DFT results

formula; space group; case; functional; remark; result
PdPtAsI; -; two-dimensional (2D) nanosheet, in-plane strain: +1%, biaxial; DFT (PBEsol); -; "average nearest-neighbor distance 2.550 Å; thickness t measured between outermost atomic centres 3.494 Å; minimum first-shell distance around As 2.390 Å; longest As bond length in the first coordination shell 2.390 Å"
hexagonal AuCuSn₂; P-6m2; -; PET-OMat-S (machine-learned potential); -; lowest zone-center optical phonon frequency (negative if imaginary) 42.98 cm-1
tetragonal Ga₂Al₂B₃As₇; I-4m2; -; PBE+D3; -; hole effective mass (harmonic mean over directions) 0.193 m_0
cubic MnHf₃O₄F₆; Fm-3m; -; DFT (r2SCAN); -; maximum site-projected spin moment 4.650 μ_B
orthorhombic ScTaO₄; Cmc2₁; -; DFT (PBE); doubtful; me* 2.15 m_0
monoclinic BeZn₃O₄; Cm; -; DFT (PBE); -; "cell length a 11.52 Å; unit-cell parameter b 3.125 Å; cell parameter along the c axis 5.453 Å; mass density 5.120 g cm⁻³; average nearest-neighbor distance 1.827 Å; lattice angle β of the conventional cell 117.2 deg"
orthorhombic KBiRu₂O₆; Imm2; -; SevenNet-l3i5 (machine-learned potential); -; atomic volume 13 A^3/atom
Ge5SiN8; R-3m; +2% biaxial strain in the (10-10) plane; DFT (PBEsol); -; atomic volume 10 A^3/atom